Calculations on Sr₂AgPdAu₈ (P6̄m2) (superlattice with a 2 + 2 repeat) with PET-MAD-S 1.6 (machine-learned potential) yield a volume per atom of 21 Å^3/atom.
With SevenNet-l3i5 (machine-learned potential), we obtain for IrRuO₄ (P2₁) (superlattice with a 2 + 2 repeat) a volume per atom of 10 Å^3/atom.